formula; symmetry; theory; result
C10H13BrO4S; P-1; r2SCAN+rVV10; "mean atoms-in-molecules (AIM) basin volume for C 8.2 Å³; mean atoms-in-molecules (AIM) basin volume for H 6.2 Å³; mean atoms-in-molecules (AIM) basin volume for O 17.3 Å³; mean atoms-in-molecules (AIM) basin volume for S 6.9 Å³; mean atoms-in-molecules (AIM) basin volume for Br 34.6 Å³"
garnet-type Ca3In2Ge3O12; -; r²SCAN; "absolute value of the nuclear quadrupole coupling constant of indium 36.5 MHz; highest In NQR frequency 6.09 MHz; principal component of the electric field gradient at the germanium site -4.48 ×10²¹ V/m²; germanium electric field gradient (EFG) asymmetry parameter 0.00; absolute value of the nuclear quadrupole coupling constant of germanium 21.2 MHz; highest Ge NQR frequency 3.54 MHz"
InBr2Cl; Cm; r2SCAN+rVV10; "5s-projected electron count per In site in the occupied bands 0.9; In 5s-band center vs. VBM (occupied states) -5.55 eV; 5p-projected electron count per In site in the occupied bands 1.5; 4p-projected electron count per Br site in the occupied bands 5.3; Br 4p-band center vs. VBM (occupied states) -1.24 eV; 3p-projected electron count per Cl site in the occupied bands 5.4"
Zr4VNi4P4; I4/m; r²SCAN; "real relative permittivity (n² − k²) at 633 nm 2.0; dielectric loss factor ε″ at 633 nm wavelength 15"
Cs3VBr7; P4/mbm; HSE; maximum absolute local magnetic moment on V (atomic-sphere integration) 1.04 μ_B
SrPtCuIn5; Imm2; r²SCAN; resistivity–mean free path product along the worst axis 22.8 ×10⁻¹⁶ Ω m²
Tl2AgCo3F12; R-3m; r2SCAN+U shifted to the HSE06 gap; "n_∞ 1.76; high-frequency relative permittivity 3.11; n(589 nm) 1.86; birefringence Δn at long wavelengths 0.212; birefringence at a wavelength of 589 nm 0.331; photon energy hν at the 1 per micron onset of direct absorption 2.60 eV"
La3ScO6; Cmc21; r²SCAN; "bulk/shear modulus ratio 2.52; P-wave velocity V_P 5.61 km/s; speed of sound (transverse waves) 2.86 km/s; Debye velocity 3.20 km/s; Debye temperature (Θ_D) 376 K; minimum lattice thermal conductivity κ_min 0.98 W m-1 K-1"
Sc2VRh5B2; P4/mbm; r²SCAN; "average Bader charge of Sc 1.65 e; average Bader charge of V 1.12 e; average Bader charge of Rh -0.84 e; average Bader charge of B -0.12 e"
Zr4RhZn; P4/mmm; r²SCAN; "interband ε_2 at 0.5 eV 64; interband ε_2 at 0.75 eV 47; interband ε_2 at 1 eV 37; interband ε_2 at 1.25 eV 29; interband ε_2 at 1.5 eV 26; interband ε_2 at 2 eV 31"
Ca3Ni4Ge2; C2/m; r²SCAN; compression modulus 77 GPa
C12H24CuN10O8; P-1; r2SCAN+rVV10; "G-modulus 7.1 GPa; Young's modulus 19.6 GPa; Poisson's ratio 0.37; mass per unit volume 1.72 g cm⁻³; incompressibility K 17.4 GPa; universal elastic anisotropy index 13"
SrMg2N2; P-3m1; r²SCAN; "mean atoms-in-molecules (AIM) basin volume for Sr 17.2 Å³; mean atoms-in-molecules (AIM) basin volume for Mg 5.5 Å³; mean atoms-in-molecules (AIM) basin volume for N 21.8 Å³"
LaFeCoP2; I-4m2; r²SCAN; "G-modulus 82.6 GPa; Young's modulus 206 GPa; Poisson's ratio 0.25; mass per unit volume 6.63 g cm⁻³; incompressibility K 131 GPa; universal elastic anisotropy index 0.56"
NaCuMgS2; P2/c; r²SCAN; "mean atoms-in-molecules (AIM) basin volume for Na 10.4 Å³; mean atoms-in-molecules (AIM) basin volume for Cu 19.2 Å³; mean atoms-in-molecules (AIM) basin volume for Mg 6.0 Å³; mean atoms-in-molecules (AIM) basin volume for S 35.2 Å³"
Sr3PdAu3; C2/m; r²SCAN; resistivity–mean free path product along the worst axis 36.7 ×10⁻¹⁶ Ω m²